{"compound": "bare Mo(110)", "system": "ordered monolayer of the phosphonic acid C12H11O3P (R-PO(OH)2 → RPO3H* + ½ H2, R = biphenyl-4-yl), 4.77 molecules per nm², 2 per cell", "method": "optB88-vdW on rev-vdW-DF2 geometries", "remark": "this kind of calculation missed its lab check; such changes were mostly too negative; noisy by about 0.05 eV", "Φ_coated − Φ_uncoated [eV]": -2.36}
{"compound": "adsorbed WOI3 on Si-terminated tetragonal WSi2(112)", "method": "optB88-vdW//rev-vdW-DF2", "remark": "the same calculation in rev-vdW-DF2 missed its lab check on binding energies; the surface itself rearranges; some starts fell apart, so it may be short-lived", "ΔG_ads (harmonic approximation, 200 °C, 10 Pa) [eV]": -2.08, "ΔG_ads (harmonic approximation, 300 °C, 10 Pa) [eV]": -1.77, "ΔG_ads (harmonic approximation, 400 °C, 10 Pa) [eV]": -1.45}
{"compound": "gaseous tetrakis(tert-butoxo)titanium (Ti(OtBu)4)", "system": "Ti atom (bonded to 4 O), isolated, in vacuum", "method": "r²SCAN ΔSCF on r²SCAN+rVV10 geometries", "remark": "less sure for a transition metal in a compound", "ΔE_B(Ti 2p3/2) relative to Ti bound to 4 Cl in TiCl4(g) [eV]": -2.81, "initial-state contribution to the Ti 2p3/2 core-level shift relative to Ti bonded to 4 Cl in gas-phase TiCl4 [eV]": -2.75, "final-state effect on the Ti 2p3/2 core-electron binding energy shift from Ti bonded to 4 Cl in gaseous TiCl4 [eV]": -0.06}
{"compound": "Mg/Nb co-doped tetragonal ZrO2 (P42/nmc) with 3.12% Mg and 6.25% Nb on the cation sites", "system": "stress-free, Zr29Nb2MgO64 SQS supercell, one configuration", "method": "r²SCAN+rVV10", "O effective coordination number": 3.2, "average length of bonds to O [Å]": 2.135}
{"compound": "[HfF(OH)4(H2O)2]- in aqueous media", "system": "capped trigonal prismatic, singlet", "method": "B3LYP-D4/C-PCM with 12 explicit outer waters", "average Hf–F bond length [Å]": 2.076, "mean Hf–O(hydroxo) distance [Å]": 2.122, "average Hf–O distance to the coordinated water molecules [Å]": 2.349, "number of H-bonds donated to outer-shell waters": 4, "number of hydrogen bonds accepted from outer-sphere water molecules": 10}
{"compound": "gas-phase dissociation YCl2(OEt)⁻ → YCl2⁻ + OEt", "method": "ωB97M-V//ωB97X-D3(BJ)", "remark": "not checked against measurements; a structure keeps a stray imaginary mode", "dissociation energy at 0 K [eV]": 4.45}
{"compound": "β-Si3N4(0001) with 6.0 OH and 6.0 NH per nm²", "system": "reaction C4H12NSi* + H2 → C4H13NSi + H* at a full inhibitor layer of bis(dimethylamino)dimethylsilane (bound by SiMe2(NMe2)2 + H* → SiC4H12N* + C2H7N; 2.0 per nm²), 1.50 nm² cell, gas at 10 Pa", "method": "transition-state theory on optB88-vdW//r²SCAN+rVV10", "remark": "r2SCAN+rVV10 missed its lab check on layers' densities and losses; the slab has a lower form", "log10 of the net rate per site in s⁻¹ at 150 °C, ignoring competing reactions": -28.3, "log10 of the net rate per site in s⁻¹ at 250 °C, ignoring competing reactions": -22.3, "log10 of the net rate per site in s⁻¹ at 350 °C, ignoring competing reactions": -18.3, "log10 of the net rate per site in s⁻¹ at 450 °C, ignoring competing reactions": -15.4}
{"compound": "N adsorbed on clean Cu(110), coverage 1.4 nm⁻²", "system": "0.72 nm^2 surface supercell", "method": "rev-vdW-DF2//r²SCAN+rVV10", "remark": "r2SCAN+rVV10 missed its lab check on level shifts", "Φ [eV]": 4.89, "shift in work function (ΔΦ) caused by the surface modification [eV]": 0.17}
{"compound": "isolated neutral N–V diatomic system", "system": "lowest-energy electronic solution found, classical scattering integral over the repulsive part of the pair potential, energy as E_CM", "method": "scalar-relativistic CCSD(T)", "remark": "not checked against measurements", "σ_m at 100 eV [Å²]": 1.90, "σ_m at 300 eV [Å²]": 1.14, "σ_m at 1000 eV [Å²]": 0.531, "σ_m at 3000 eV [Å²]": 0.215}
{"compound": "*CHNH → *CNH + *H on Mo5Si3(110) (Si-terminated)", "method": "harmonic transition-state theory on RPBE//rev-vdW-DF2", "remark": "the barrier may be too low, as DFT didn't follow the whole path; a much lower path may exist", "log10(k_f/s⁻¹) at 200 °C": 5.1, "log10(k_f/s⁻¹) at 300 °C": 6.8, "log10(k_f/s⁻¹) at 400 °C": 8.0, "common logarithm of the rate constant of the back reaction in s⁻¹ per site, at 300 °C and unit coverages": 7.2}
{"compound": "amorphous In-Ga-Zn oxide (In:Ga:Zn = 2:1:1)", "system": "O atom (bonded to 3 In and 1 Ga at 2.00 to 2.26 Å), defect-free, quenched sample 6", "method": "LAK on r²SCAN geometries", "remark": "such values missed their lab check; a learned potential made the glass", "¹⁷O C_Q [MHz]": -1.39}
{"compound": "gas-phase dissociative electron attachment e⁻ + hmds → (CH3)2SiNSi(CH3)3 + CH3⁻", "system": "parent molecule: bis(trimethylsilyl)aminyl radical", "method": "PBE0-D3(BJ)//ωB97X-D3(BJ)", "remark": "not checked against measurements", "thermochemical threshold at 0 K [eV]": 1.76}
{"compound": "an intermediate of the gas-phase silylation Ir(C2H4)2Cp + SiH4 → Ir(C2H4)2(SiH3) + CpH", "system": "singlet, whose only reacting bonds are the old Ir-C and the new Ir-Si", "method": "PW6B95-D3(BJ)//ωB97X-D3(BJ)", "remark": "not checked against measurements", "ΔH_298 with respect to the isolated reactants [kJ mol⁻¹]": 45.7}
{"compound": "a free-standing (101) film of 8 cation layers cut from polar orthorhombic (Pca21) Hf0.5Zr0.5O2", "system": "polar axis c, Hf and Zr in alternate planes, with 2 H2O taken up on each face per 37 Å² cell", "method": "r²SCAN+rVV10", "remark": "not checked against measurements; it may have no barrier to the lower form; only metastable", "effective coordination number (ECN) in cation layer 1, counting from the positively polarised face": 6.2, "effective coordination number (ECN) in cation layer 2, counting from the positively polarised face": 6.7, "effective coordination number (ECN) in cation layer 3, counting from the positively polarised face": 6.6, "effective coordination number (ECN) in cation layer 4, counting from the positively polarised face": 6.6, "effective coordination number (ECN) in cation layer 5, counting from the positively polarised face": 6.6, "effective coordination number (ECN) in cation layer 6, counting from the positively polarised face": 6.3}
{"compound": "stack of α-In2Se3-type In2S3 (fourfold side up), α-In2Se3-type In2S3 (fourfold side down) and α-In2Se3-type In2S3 (fourfold side down) (bottom to top) in AcBbA BcCaB CaAbC stacking", "system": "stacking sequence read from the bottom up, capital letters denote anions", "method": "rev-vdW-DF2", "remark": "not checked against measurements", "lattice parameter fixed to that of the isolated monolayer [Å]": 3.891}
{"compound": "non-crystalline In–Ga–Zn oxide with [In]:[Ga]:[Zn] = 3:1:2", "system": "Zn atom (bonded to 5 O; 3.30 Å from the defect) at interstitial H (charge -1; as H on metal; nearest metals Ga at 1.6 Å, In at 2.2 Å, Zn at 3.2 Å, Zn at 3.3 Å and Zn at 3.3 Å)", "method": "r²SCAN", "remark": "not checked against measurements; a learned potential made the glass; usually not the lowest form at this charge; without the cell's charged background, about 0.2 eV higher per unit of positive charge; with the core hole its sign may differ", "Zn 1s binding energy shift in the initial-state approximation, relative to the Zn mean in the pristine film [eV]": -0.15, "initial-state ΔBE(Zn 1s) vs. the same atom without the defect [eV]": -0.08}